First-principles data

Crystal  Symmetry  Functional  Remark  net magnetization [μ_B/atom]  observed
Ta63WN64  Fmmm  DFT (r2SCAN)  the magnetic order is undecided  0.01  -
L12 FePd3  Pm-3m  DFT (r2SCAN)  -  1.11  saturation moment per atom = 1.06 μB (Cu3Au type, 300 K)
YZrBi  I4/mmm  DFT (PBEsol)  -  0.00  -
LuNi5Sn  Pnma  r2SCAN+rVV10  the magnetic order is undecided  0.16  -
Ca2Pt4AlSi3  P-4m2  DFT (r2SCAN)  -  0.00  -
ScAl(BO3)2  R-3  hybrid DFT (HSE06)  -  0.00  -
Mn2AlSi  I4/mmm  DFT (r2SCAN)  -  0.00  -
Sc4GeS3  I4/mmm  r2SCAN+rVV10  -  0.00  -
Ti4Cd2N  Fd-3m  r2SCAN+rVV10  -  0.00  -
Rh2HfIn  I4/mmm  DFT (r2SCAN)  -  0.00  -
Cu2MgSnTe4  I-42m  DFT (r2SCAN)  -  0.00  -
SnO (tin monoxide)  Cmce  HSE06+D3  -  0.00  -
Bi24NbAs7S48  P1  r2SCAN+rVV10  -  0.00  -
U2RhGa3  Cm  DFT (r2SCAN)  -  0.92  -
ordered Bi2Te1.5Se1.5  R3m  r2SCAN+D4  -  0.00  -
Ca3Al8IrO16  Cm  DFT (r2SCAN)  the magnetic order is undecided  0.11  -